DFT results

The band of the antisymmetric deformation of CH3 bonded to O (mixed with the umbrella of CH3 bonded to O; 16 modes per cell) on α-cristobalite SiO₂(101) with a surface OCH₃ density of 4.9 nm⁻² (cell area 1.6 nm²) was studied in r2SCAN+rVV10 (remark: such values missed their lab check in r2SCAN+rVV10), where its intensity-weighted mean harmonic frequency equals 1489 cm^-1 and its harmonic band position after H → D exchange equals 1072 cm^-1.
gaseous TaF2⁺ (triplet, cation of: tantalum difluoride) was studied in ωB97X-D3(BJ), where its ω_harm (mode 1 of 3, numbered by increasing wavenumber) equals 151 cm^-1, its ω_harm (mode 2 of 3, numbered by increasing wavenumber) equals 759 cm^-1 and its ω_harm (mode 3 of 3, numbered by increasing wavenumber) equals 779 cm^-1.
The band of the Ge-P stretch of PH2 bonded to Ge (one mode per cell) at the reacting site after the step PH3(g) → PH2* + H* (at the two atoms of one dimer (bare Ge and bare Ge)) on adsorbate-free Si(001)-(2x1) (cell area 2.4 nm²) was studied in r2SCAN+rVV10 (remark: the product may have lower forms), where its harmonic vibrational frequency equals 345 cm^-1 and its harmonic band position after H → D exchange equals 336 cm^-1.
The band of the umbrella of SiH3 bonded to N (mixed with the antisymmetric deformation of SiH3 bonded to N; one mode per cell) at the reacting site after the step N-H* + SiH3(NiPr2) → N-SiH3* + HNiPr2 on β-phase Si₃N₄ (0001) surface with areal densities of 6.0 NH₂/nm² and 6.0 NH/nm² (cell area 1.5 nm²) was studied in rev-vdW-DF2 (remark: such values missed their lab check in r2SCAN+rVV10; the product may have lower forms), where its harmonic vibrational frequency equals 964 cm^-1.